Computed values

Q: What does mBEEF give for germanium at the aluminum position (12-fold site) in Al₅PtTi (P4/mmm, No. 123) (1 in 20)?
A: The substitution energy E_sub is 0.7 eV.

Q: What does PBEsol give for cadmium at the zinc position in ZnMg₂Ba₃ (P4/mmm, No. 123) (1 in 4)?
A: The substitution energy E_sub is -0.3 eV.

Q: What does PBEsol give for Mo substituting for Fe in FeAl3Si2 (Pbcn) (1 in 4)?
A: The substitution energy E_sub is 1.5 eV.

Q: What does PET-OMAD-S (machine-learned potential) give for gallium at the aluminum position in AlBa (R3̄m, No. 166) (1 in 14)?
A: The substitution energy E_sub is -0.4 eV.

Task: estimate the PBEsol result for Hg substituting for In in TiAl3-type Pd3In (I4/mmm) (1 in 8).
Answer: substitution energy E_sub 1.1 eV

Task: estimate the HSE06 result for Bi substituting for Si in LaCu2GeSi (I4mm) (1 in 5).
Answer: substitution energy E_sub 0.5 eV

Task: estimate the HSE06 result for tantalum at the copper position in CuBC₄N₄ (copper(I) tetracyanoborate) (P4̄3m, No. 215) (1 in 4).
Answer: substitution energy E_sub 2.3 eV

Q: What does SOGGA give for indium at the thallium position in TlLi₂ (Cmcm, No. 63) (1 in 12)?
A: The substitution energy E_sub is -0.1 eV.

Task: estimate the LDA result for Ru substituting for Ir in TaIrGe (F-43m) (1 in 8) (remark: doubtful: it includes the strain energy of another functional's geometry).
Answer: substitution energy E_sub 1.3 eV

Task: estimate the PET-OMat-S (machine-learned potential) result for mercury at the aluminum position in D03 AlCu₃ (1 in 8).
Answer: substitution energy E_sub 1.5 eV

Q: What does HSE06 give for iridium at the cobalt position in C15 Co₂Ti (1 in 16)?
A: The substitution energy E_sub is -1.4 eV.

Q: What does r2SCAN+SOC give for strontium at the lanthanum position in PdIrLaAs₂ (P4/nmm, No. 129) (1 in 8) (remark: doubtful: it includes the strain energy of another functional's geometry)?
A: The substitution energy E_sub is 1.1 eV.

Q: What does r²SCAN give for antimony at the mercury position in ordered Hg₀.₂Zn₀.₈Se₀.₂Te₀.₈ (R3m, No. 160) (1 in 4)?
A: The substitution energy E_sub is 1.7 eV.

Task: estimate the HSE06 result for silicon at the germanium position (next to 4 Ge and 4 Zr) in AuZrGe₂ (P4/nmm, No. 129) (1 in 16).
Answer: substitution energy E_sub 0.1 eV

Q: What does PBEsol give for Sr substituting for K (site 1 of 2) in K3LaBr6 (R-3) (1 in 12)?
A: The substitution energy E_sub is 0.7 eV.

Task: estimate the HSE06 result for tellurium at the selenium position (site 4 of 4) in ordered Sn₀.₂₅Ge₀.₇₅Se₂ (C2, No. 5) (1 in 24).
Answer: substitution energy E_sub 0.4 eV

Q: What does PBEsol give for Co substituting for Pd in Pd2AgZn (Fm-3m) (1 in 16)?
A: The substitution energy E_sub is 1.7 eV.

Task: estimate the PBEsol result for Sr substituting for La in La2BiS (R-3m) (1 in 14).
Answer: substitution energy E_sub 0.4 eV

Q: What does PBEsol give for selenium at the oxygen position in tetragonal spinel GeCu₂O₄ (1 in 16) (remark: doubtful: it relaxed to a cell whose proportions differ from the given one's by over 8%)?
A: The substitution energy E_sub is 2.7 eV.

Q: What does HSE06 give for rubidium at the potassium position (site 2 of 3) in WK₃O₃F₃ (R3, No. 146) (1 in 12) (remark: doubtful: it includes the strain energy of another functional's geometry)?
A: The substitution energy E_sub is 0.2 eV.

Q: What does PET-OMat-S (machine-learned potential) give for titanium at the chromium position in C11b AlCr₂ (I4/mmm, No. 139) (1 in 18)?
A: The substitution energy E_sub is 0.0 eV.

Task: estimate the r2SCAN+SOC result for tantalum at the yttrium position (site 2 of 2) in Ga₄Zn₂Y₃ (C2/m, No. 12) (1 in 9).
Answer: substitution energy E_sub 2.4 eV

Task: estimate the MS0 result for cadmium at the indium position in ordered In₀.₂Al₀.₈P₀.₄As₀.₆ (I4̄m2, No. 119) (1 in 5) (remark: doubtful: it includes the strain energy of another functional's geometry).
Answer: substitution energy E_sub 1.0 eV

Q: What does r²SCAN give for Ni substituting for Au in Y3Au2Al3 (P31m) (1 in 6)?
A: The substitution energy E_sub is 0.9 eV.